Calculated properties

(010)-oriented TiAl5 surface (C2/m), 17.1 Å film | DFT (LDA) | density of states within about 0.2 eV of the Fermi level: 0.598 states/eV per atom
(001)-oriented α-cristobalite SiO2 surface, 10.6 Å film | DFT-HSE06 | electron affinity: 3.76 eV; vs experiment: SiO2 (amorphous): electron affinity 0.9 eV (298 K)